DFT results

wurtzite GaN (P63mc), (Be_Ga + Zn_Ga) complex, spin magnetic moments of 0 and 1 μB in charge states 0 and -1, respectively / DD-r2SCAN (remark: one charge is never the lowest (negative U)) / transition level above valence band (0/-1) 0.39 eV / transition level below conduction band (0/-1) 3.30 eV
sphalerite ZnTe, (V_Te + V_Te) complex, most stable geometry for each charge state / DFT-r2SCAN (remark: not checked against measurements) / transition level above valence band (+2/0) 0.76 eV / pressure coefficient of the transition level's height above the valence band (+2/0) -140 meV/GPa / pressure coefficient of the transition level's depth below the conduction band (+2/0) 241 meV/GPa